Simulation summary

formula; symmetry; theory; result
Pr2WC2; P42/mnm; r2SCAN; "EFG Vzz (W) -20.8 ×10²¹ V/m²; EFG asymmetry (W) 0.46"
Ac2UAs2N2; C2/m; r2SCAN; "EFG Vzz (Ac) 14.5 ×10²¹ V/m²; EFG asymmetry (Ac) 0.42; EFG Vzz (U) 26.7 ×10²¹ V/m²; EFG asymmetry (U) 0.54; EFG Vzz (As) 1.82 ×10²¹ V/m²; EFG asymmetry (As) 0.79"